First-principles data

r²SCAN gives the (001) surface of ZrTi4N5 (I4/m) (6.5 Å film) a density of states within about 0.2 eV of the Fermi level of 0.433 states/eV per atom. rev-vdW-DF2 predicts that TiWGe₂Si₂ (F222, no. 22) has a density of states within about 0.2 eV of the Fermi level of 0.392 states/eV per atom. LDA predicts that the (100) surface of orthorhombic TiNiSi (Pnma, no. 62) (6.2 Å thin film) has a density of states within about 0.2 eV of the Fermi level of 0.846 states/eV per atom. PBE gives the (010) surface of Sr2CuO3 (Immm) (6.0 Å film) a density of states within about 0.2 eV of the Fermi level of 0.374 states/eV per atom.